First-principles data

r2SCAN ΔSCF on r2SCAN+rVV10 geometries run on bare Cu(111) surface, surface Cu atom (bonded to 9 Cu, and to Si of the adsorbate; level with the adsorbate-free surface's top heavy atom; one of 2 alike) beside the adsorbed product of the step SiH3* → SiH2* + H* (earlier: SiH4 dissociates at its bond to H), adsorption density 1.14 nm⁻² (remark: its lab check passed, but had no case like this; the product may have lower forms) finished: E_B(Cu 2p3/2) (E_F = 0, calibrated to one experimental line) = 933.02 eV, Cu 2p3/2 BE shift from the substrate signal = 0.21 eV, initial-state term of ΔE_B(Cu 2p3/2) relative to the substrate line = 0.32 eV, final-state term of ΔE_B(Cu 2p3/2) relative to the substrate peak = -0.11 eV